DFT results

r2SCAN+rVV10 run on orthorhombic HfMgCsF₇ in Cmcm, no. 63 finished: net magnetization = 0.00 Bohr magnetons per atom
r2SCAN+U+rVV10 run on monoclinic Hg₂P₂Se₆ in C2/c, no. 15 finished: net magnetization = 0.00 Bohr magnetons per atom
r²SCAN run on tetragonal AlReSi in I4₁/amd, no. 141 finished: net magnetization = 0.00 Bohr magnetons per atom
r2SCAN+U run on orthorhombic Co₂Ba₂O₅ in Imma, no. 74 finished: net magnetization = 0.00 Bohr magnetons per atom
r2SCAN+rVV10 run on tetragonal Ac₉BaON₈H in P4/mmm, no. 123 finished: net magnetization = 0.00 Bohr magnetons per atom
r²SCAN run on rhombohedral Al₆Ag₇YO₁₄ in R-3, no. 148 finished: net magnetization = 0.00 Bohr magnetons per atom
r²SCAN run on rhombohedral ScYSr₃O₆ in R-3c, no. 167 finished: net magnetization = 0.00 Bohr magnetons per atom
r²SCAN run on Pt3Ga2Si4 in C2/m finished: net magnetization = 0.00 Bohr magnetons per atom